| Compound | Functional | Remark | Mass per unit volume [g/cc] | Young modulus [GPa] | Average cation CN | Average distance between bonded atoms [Å] | Energy of formation [eV/atom] |
|---|---|---|---|---|---|---|---|
| amorphous indium zinc zirconium oxide (In<sub>0.79</sub>Zn<sub>0.11</sub>Zr<sub>0.1</sub>O<sub>1.495</sub>) | r²SCAN+rVV10 | a learned potential made the glass | 6.567 | 110 | 5.54 | 2.141 | -1.96 |